rhombohedral Al1 Ga1 O6 Sc2 [R3] by DFT (PBEsol) (remark: doubtful: it includes the strain energy of another functional's geometry) → energy of mixing from GaAl3O6 and GaSc3O6 in the R3 structure 16.11 meV/atom